Compound & Symmetry & System & Method & Remark & Vacuum work function [eV] \\
\hline
Pd5Cu2 (100) & C2/m & thickness t = 5.5 Å & DFT-PBE & - & 4.85 \\
ZrMoS4 & Pmmn & sheet, 1 layer & PBE+D3(BJ) & - & 6.14 \\
AgCuAl2 (110) & P4mm & thickness t = 4.0 Å & DFT-PBE & - & 4.36 \\
VSnS3Se & Cm & ultrathin sheet, thickness 1 layer & DFT (LDA) & doubtful & 5.78 \\
AlB2P3 (11-20) & P3m1 & thickness t = 5.1 Å & DFT-PBE & - & 5.30 \\
ZrTi2N3 (10-10) & P-3m1 & thickness t = 8.0 Å & DFT-PBEsol & - & 4.05 \\
CoCuAl (100) & I4mm & thickness t = 5.7 Å & DFT-r2SCAN & - & 4.44 \\
TiIrO4 (010) & Cmmm & thickness t = 9.8 Å & DFT-PBE & - & 5.82 \\
B33 ZrNi (010) & - & thickness t = 14.8 Å & DFT-PBEsol & - & 3.65 \\
ordered W0.5Mo0.5Te2 & Pm & ultrathin sheet, thickness 1 layer & PBE+D3(BJ) & - & 4.40 \\
GeTe (germanium(II) telluride) & - & thin (100)-oriented layer, ~12 Å thick, outermost Ge replaced by Pb & DFT-HSE06 & doubtful: the step to a band edge, which was taken from another method's bands, may not hold here & 5.50 \\
half-Heusler yttrium platinum antimonide (110) & - & thickness t = 11.5 Å & DFT-PBEsol & - & 3.68 \\